Calculated properties

compound, space group, method, computed G0W0 band gap without excitonic effects [eV]
CdInCl3 (cadmium indium chloride), Pnma, "G0W0@r2SCAN, before the exciton", 3.99
Rb2Li2SnO4 (rubidium lithium tin oxide), P-1, "G0W0@r2SCAN, before the exciton", 5.29
InAlCl4 (indium aluminum chloride), Pnma, "G0W0@r2SCAN, before the exciton", 6.51
LiZnN, F-43m, "G0W0@r2SCAN, before the exciton", 1.98
Na6P4O10·4H2O, P-1, "G0W0@r2SCAN, before the exciton", 6.63
trigonal yttrium oxyfluoride, -, "G0W0@r2SCAN, before the exciton", 7.61
titanium nitride bromide (TiNBr), Pca2_1, "G0W0@r2SCAN, before the exciton", 3.62
dicalcium magnesium disilicate (Ca2MgSi2O7), P2_1/c, "G0W0@r2SCAN, before the exciton", 7.92
RbBe2PS, I4mm, "G0W0@r2SCAN, before the exciton", 3.40
NaAlTe2 (sodium aluminum telluride), I4/mcm, "G0W0@r2SCAN, before the exciton", 2.64
Fr2GeH6, Fm-3m, "G0W0@r2SCAN, before the exciton", 3.48
Cs2TlAlH6 (cesium thallium aluminum hydride), Fm-3m, "G0W0@r2SCAN, before the exciton", 2.53